In6AlGaN8 (Cm)
functional: PBEsol
remark: doubtful: the cell and its end members may not have kept one structure
mixing energy relative to In₃AlN₄ and In₃GaN₄ in the C2/m structure: 0.671 meV/atom